Simulation summary

formula	system	theory	result
gas-phase oxidative addition Ru(Me-amd)2(CO) + H2O → RuH(Me-amd)2(OH)(CO)	Me-amd: N,N'-dimethylacetamidinate	ωB97X-D3(BJ)	Hirshfeld charge on the Ru in the first reactant 0.47 e; O-H distance (reacting bond in the second reactant) 0.96 Å; O-H Mayer bond order (reacting bond in the second reactant) 1.00; Hirshfeld charge on the O in the second reactant -0.33 e
the gas-phase oxidative addition Ru(CO)4 + CH3CH2I → Ru(C2H5)I(CO)4	-	ωB97X-D3(BJ)	Hirshfeld charge on the Ru in the first reactant 0.13 e; C-I distance (reacting bond in the second reactant) 2.13 Å; C-I Mayer bond order (reacting bond in the second reactant) 1.03; Hirshfeld charge on the C at the reaction site in the second reactant -0.08 e